Computed values

1. CH3C* → CH2C* + H* on the Si-terminated tetragonal WSi2(112) surface: rev-vdW-DF2 (remark: this method missed its lab check) activation barrier from the adsorbed reactant 1.28 eV
2. monoclinic HfO2 (space group P21/c, #14), Hf-vacancy-assisted migration of Hf-site Ti, path: the lowest for long-range travel along one line, charge -4: DFT (r2SCAN) (remark: a rival form or path lies close; not checked against measurements) migration volume (positive if pressure raises the barrier) 1.7 Å³, slope of the migration barrier with tensile biaxial strain in the (001) plane -115 meV/%, slope of the migration barrier with tensile strain under uniaxial stress along [100] -16 meV/%
3. Ru(C2H5)Cp(CO)2 adsorbed on Ru(0001) precovered with 7.5 NH per nm², in-plane cell area 1.59 nm²: rev-vdW-DF2 (remark: this method missed its lab check on clean surfaces) adsorption energy (negative if bound) -1.83 eV, change in adsorption energy from the clean surface (positive if weaker) 0.98 eV
4. the transition state of the gas-phase ligand exchange BCl3 + SiH3N(CH3)2 → BCl2N(CH3)2 + SiH3Cl, singlet path: ωB97X-D3(BJ) Si-Cl distance (forming bond) 2.20 Å, Si-Cl Mayer bond order (forming bond) 0.80
5. a-In–Ga–Zn–O with cation ratio In:Ga:Zn = 3:1:1, In atom (bonded to 6 O; to 5 O without the defect; 2.53 Å from the defect) at interstitial H (charge -1; as a hydroxyl; nearest metals Ga at 2.3 Å, In at 2.5 Å, In at 2.5 Å, In at 2.8 Å and Ga at 2.9 Å): LAK on r2SCAN geometries (remark: such values missed their lab check, which had only other elements; a learned potential made the glass; it may ionize in a larger cell; metals trap two of the electrons, and in HSE06 such forms are almost never as stable as charge +1; includes a lasting rearrangement of the glass) quadrupole coupling C_Q of ¹¹⁵In 104 MHz
6. acid attack by aqueous H3O⁺ that hydrolyzes the Si-O bond of the Si oxynitride model cluster Si(NH2)2(OH)-OSiH3, extra explicit waters: 3, etchant: 1 M, mechanism: associative: ωB97M-V/SMD//B3LYP-D4 (remark: this method missed its lab check) Gibbs energy of the fourth transition state relative to the separated reactants (Si-O forms, 25 °C) -30.5 kJ/mol, Gibbs energy of the fourth intermediate relative to the separated reactants (adduct, 25 °C) -42.4 kJ/mol, Gibbs energy of the fifth transition state relative to the separated reactants (3 H transfers, 25 °C) -12.8 kJ/mol, Gibbs energy of the fifth intermediate relative to the separated reactants (adduct, 25 °C) -20.3 kJ/mol, Gibbs energy of the sixth transition state relative to the separated reactants (Si-O breaks, 25 °C) -14.2 kJ/mol, Gibbs energy of the product complex relative to the separated reactants (25 °C) -56.7 kJ/mol
7. gas-phase dissociative ionization e⁻ + SiMe2(OSiMe3) → SiMe(OSiMe3) + CH3⁺ + 2 e⁻: CCSD(T)//ωB97X-D3(BJ) (remark: not checked against measurements) thermochemical threshold energy at 0 K 12.08 eV
8. clean Pt(111), reaction HfCl4 → HfCl3* + Cl* (dissociative adsorption), A = 1.07 nm² per surface cell: RPBE//r2SCAN+rVV10 (remark: not checked against measurements; its electronic state is in doubt) adsorption energy before reaction (negative if bound) 0.10 eV, reaction energy (from the separated reactants to the product) 0.31 eV
9. solid C8H24GeN4O4 (SMILES CN(C)[O][Ge]([O]N(C)C)([O]N(C)C)[O]N(C)C), molecular solid, space group: P-1, formula units per primitive cell: 2: rev-vdW-DF2 (remark: this method missed its lab check on differences between like compounds; this functional's sublimation energies depend on the pseudopotentials) static sublimation energy (no vibrations) 112.0 kJ/mol, sublimation enthalpy at 298 K (estimated as the static energy minus 2RT) 107.0 kJ/mol, energy to separate the crystal into unrelaxed molecules 125.4 kJ/mol, energy change of a free molecule on relaxing from its shape in the crystal -13.4 kJ/mol
10. bare a-Al2O3 slab, ligand transfer O* + BF3 → O-BF2* + F*, which hands F to a top Al atom (originally bonded to 3 O), surface area of 1.11 nm² per cell: HSE06-D3(BJ)//r2SCAN+rVV10 (remark: not checked against measurements; one patch of a glass that a learned potential made) adsorption energy before reaction (negative if bound) -1.60 eV, reaction energy (from the separated reactants to the product) -2.33 eV
11. gaseous CrO2Cl(NH2)⁺, doublet, cation of: amidochlorodioxochromium: ωB97X-D3(BJ) zero-point energy 0.909 eV, lowest harmonic wavenumber 113 cm-1, highest harmonic wavenumber 3542 cm-1
12. 4H-SiC (space group P63mc, #186), (C_i–H_i) defect complex, 4H polytype, charge 0, Cs symmetry, local vibrational mode: the 3rd highest of 7, shared by the defect's C and H: RPBE at r2SCAN's lattice harmonic wavenumber 1369 cm-1
13. bulk HfF4 (space group C2/c), etch reaction HfF4(s) + 2 CH3OH(g) → HfF2(OCH3)2(g) + 2 HF(g): ωB97M-V//r2SCAN+rVV10 (remark: only r2SCAN+rVV10 has a lab check's verdict) overall reaction energy per atom removed 3.52 eV
14. clean W(110), O atom (bonded to Mo, and to 3 W of the surface) of intact adsorbed MoO2Cl2, at a coverage of 0.88/nm²: RPBE ΔSCF on r2SCAN+rVV10 geometries (remark: not checked against measurements; partly dissociated, with a bond stretched by over 18%; at best metastable, as a reacted form is lower) core-level O 1s binding-energy shift (relative to O bonded to Mo in gaseous MoO2Cl2, after adding the adsorbate-free surface's work function) -2.43 eV
15. (2×1)-reconstructed Si(100) surface with each dimer atom capped by a single H, band of the umbrella of CH3 bonded to O (mixed with the antisymmetric deformation of CH3 bonded to O; 3 modes per cell) at the reacting site after the step Si-H* + Si(nPr)(OMe)3 → Si-Si(nPr)(OMe)2* + MeOH, in-plane cell area of 1.2 nm²: r2SCAN+rVV10 (remark: the product may have lower forms) harmonic wavenumber of the band's lowest mode 1459 cm-1, harmonic wavenumber of the band's highest mode 1467 cm-1
16. clean (100) surface of TiN, reaction SiMe3(NMe2) → C5H14NSi* + H* (by C-H scission, on the surface's metal atoms; SiMe3(NMe2) = (dimethylamino)trimethylsilane), supercell area 1.16 nm², p_gas = 10 Pa: transition-state theory on rev-vdW-DF2//r2SCAN+rVV10 (remark: this method missed its lab check on sticking probabilities) Arrhenius activation energy of the reaction from the adsorbed state (250 °C) 1.40 eV, log10 of the rate constant of the reaction from the adsorbed state in s⁻¹ (250 °C) -1.2, log10 of the reverse rate constant in s⁻¹ (250 °C) 2.6, log10 of the reaction probability per collision (250 °C) -12.1
17. RuAl (space group Pm-3m, #221), free-standing 2.95 nm thick (110) film, 14 atomic planes, ordered array of 7.9 F adatoms per nm² on the upper surface: DFT (r2SCAN) (remark: magnetic here, unlike the bulk, perhaps spuriously; functionals differ widely on its moments) density of states at the Fermi level (per atom of the conductor) 0.779 states/(eV atom)
18. the gas-phase ion-pair formation e⁻ + GeCl(NMe2) → GeCl⁺ + NMe2⁻ + e⁻: PBE0-D3(BJ)//ωB97X-D3(BJ) (remark: not checked against measurements) thermochemical threshold energy at 0 K 10.24 eV
19. breaking of the Si-O bond in a cluster model of SiO2, SiF3-OSiF3, on reaction with HF in the aqueous phase, extra explicit waters: 3, etchant: 1 M, mechanism: associative: ωB97M-V/C-PCM//B3LYP-D4 (remark: this method missed its lab check) Gibbs energy of the reactant complex relative to the separated reactants (25 °C) 24.5 kJ/mol, Gibbs energy of the first transition state relative to the separated reactants (Si-F forms and 2 H transfers, 25 °C) 29.0 kJ/mol, Gibbs energy of the first intermediate relative to the separated reactants (adduct, 25 °C) 2.8 kJ/mol, Gibbs energy of the second transition state relative to the separated reactants (Si-O forms, 25 °C) 13.5 kJ/mol, Gibbs energy of the second intermediate relative to the separated reactants (adduct, 25 °C) 18.4 kJ/mol, Gibbs energy of the product complex relative to the separated reactants (25 °C) 20.0 kJ/mol
20. beta-Ga2O3 (space group C2/m), Nb on Ga's site, octahedral Ga site, charge +2, no free-carrier scattering, 1e20 defects/cm³, averaged over directions: HSE06 (partly with r2SCAN force constants) + T-matrix and Boltzmann transport (remark: the same calculation in r2SCAN missed its lab check on dopants that give free carriers; the defect's scattering is probably a little low) lattice thermal conductivity at 300 K (free paths limited by boundaries to 20 nm) 4.87 W/(m K), lattice thermal conductivity at 300 K (free paths limited by boundaries to 100 nm) 7.41 W/(m K), lattice thermal conductivity at 300 K (free paths limited by boundaries to 1000 nm) 11.0 W/(m K)
21. PtAl2 (space group Fm-3m), Pt on Al's site paired with one Al vacancy: DFT-PBEsol (remark: not checked against measurements; its lowest form is 2 × Al vacancy plus Pt interstitial) binding energy (positive if they attract) (2 × Al vacancy and Pt interstitial) 0.61 eV
22. wet-etch step in which aqueous NH2O⁻ cleaves the Ge-H bond of the Ge cluster model GeH(GeH3)2-H, 3 additional explicit water molecules, 1 M etchant, direct pathway without adduct formation: r2SCAN-D4/SMD//B3LYP-D4 (remark: this method missed its lab check; the change with temperature is unreliable; ωB97M-V's barriers for Ge and SiGe are far above those from measured etch rates) log10 of the Eyring rate per bond in s⁻¹ (80 °C, 1 mol/L of etchant) -5.6
23. o-HfO2 (Pca21) with 6.25 cation % Al filled layer by layer into adjacent cation planes stacked along [001] and compensating vacancies at 1.56% of the O positions, Hf30Al2O63 cell relaxed to zero stress, P reversal in 32 f.u., lowest-energy path obtained with no constraints imposed: HSE06 on r2SCAN+rVV10 geometries computed band gap (at the transition state) 5.90 eV
24. θ-CuAl2 symmetric tilt grain boundary (101)[010] with substitutional W on Cu sites, 1.08 at/nm² of solute: DFT (r2SCAN) (remark: not checked against measurements; a lower structure of the clean boundary exists) segregation energy from the same sort of site in bulk CuAl2 (negative if bound) (most stable site) -0.13 eV